Computed values

crystal optics for second-harmonic generation (r2SCAN+rVV10's bands, shifted to HSE06's gap) run on F3GaH3N (No. 39) finished: optical birefringence at 532 nm = 0.007